First-principles data

monoclinic hafnia, (Si_Hf–W_Hf) defect complex, charge -1, spin 1/2, about C1 symmetry, nucleus: Hf with 7 O at 2.05 to 2.26 Å, 3.37 Å from the atom with the most spin | PBEsol on HSE06 geometries (remark: may be spin-contaminated) | integrated spin magnetization in the atom's Voronoi volume: 0.009 electrons